Calculated properties

Within GGA-PBEsol, BiY3O4Se2 (space group #38) (biaxial ε_∥ = +1%, (010) plane) (remark: doubtful) is found to have an electron band mass of 0.96 m_e.
Within MACE-MPA-0 (machine-learned potential), Al5ZrC6 (space group #12) is found to have a volume of 10.6 Å^3/atom.
Within revTPSS, ZrTi3O8 (space group Immm) (+2% biaxial strain in the (001) plane) is found to have a reciprocal of the direction-averaged inverse hole effective mass of 2.163 m_e, a strain energy per atom of 14.69 meV atom⁻¹ and an average of the two in-plane principal stresses (tension taken as positive) of 10.91 GPa.
Within GGA-PBEsol, Ni3HfSi2Ge2 (space group #6) (at 3 gigapascals) is found to have a density of 8.216 g/cc, a mean nearest-neighbour (NN) spacing of 2.352 Å and a mean distance d_avg of the 7 nearest atoms from the Ni site of 2.447 Å.
Within LDA, SnP (space group P-3m1) is found to have a volume of 24.1 Å^3/atom.
FePt2Ni (space group P4/mmm) (+2% uniaxial strain along [001]) was studied in revPBE, where its net magnetization equals 1.18 Bohr magnetons per atom.
OsSi (space group #194) (initialized in the wurtzite phase) was studied in GGA-PBEsol, where its ΔE relative to P213 equals 868.5 meV atom⁻¹.
TiHfSi2C4 (space group #156) (biaxial ε_∥ = +3%, (0001) plane) was studied in PET-OMAD-S (machine-learned potential), where its volume equals 12.8 Å^3/atom.
Within LDA, rocksalt RbBr (space group #225) (uniaxially strained by -1% along [001]) is found to have a reciprocal of the direction-averaged inverse hole effective mass of 1.234 m_e.
Within GGA-PBE, HgS (space group #152) (remark: doubtful) is found to have a DOS within ~0.4 eV of E_F of 0.285 states/eV per atom.
HfLaNO2 (space group #24) was studied in PW91 (remark: doubtful: it includes the strain energy of another functional's geometry), where its formation energy per atom equals -2.98 eV/atom.
AgNaSe (space group #139) was studied in GGA-PBE, where its calculated smallest direct gap equals 2.006 eV.